Computed values

Crystal; Space group; Case; Method; Result
orthorhombic CsMg2P3O10; Pbcn; -; r²SCAN; "mass per unit volume 3.04 g/cm3; energy relative to the most stable decomposition products -7 meV/atom; atomisation energy per atom 5.35 eV per atom"
AlW3O8; P-1; -; r2SCAN+U; "site magnetic moment (max.) 0.77 μ_B; μ_0M 0.00 T; magnetic energy difference ΔE = E_other − E_FM (lowest-energy other order) -74 meV per magnetic atom"
monoclinic YHf3N4; C2/m; -; r²SCAN; "G 169 GPa; modulus of elasticity in tension 413 GPa"
Co2HfAl; Fm-3m; -; r²SCAN; lowest antisite pair formation energy 1.83 eV
scheelite-type calcium chromate; -; -; HSE; calculated direct gap E_g^dir 3.65 eV
triclinic Cu8Mn7SnO16; P-1; -; r2SCAN+U; "G 43 GPa; modulus of elasticity in tension 117 GPa"
rhombohedral Tm4N3Se; R-3m; ion: Cu, by: interstitial, directions: 1; HSE06 (on a learned potential's structures, which DFT didn't relax again where its forces were small, with any size correction from that potential's own relaxations, and in HSE06's lattice); HSE06 migration barrier of interstitial Cu along the lowest-energy path 1.149 eV
triclinic KAsO3 (potassium metaarsenate); P-1; (101) facet; r²SCAN; surface energy σ 0.23 J/m²
monoclinic Ca2ZnGa3(31-2) surface; Cm; -; r²SCAN; surface energy σ 0.91 J/m²
triclinic V4O5F7; P1; -; r2SCAN+rVV10; "mass per unit volume 3.68 g/cm3; energy relative to the most stable decomposition products -2 meV/atom; atomisation energy per atom 5.47 eV per atom"
GeMo7S16; Cm; -; r2SCAN+D4; "G 33 GPa; modulus of elasticity in tension 82 GPa"
tetragonal ordered Ge0.5Si0.5S2; I-4; -; evGW0; calculated E_g 4.26 eV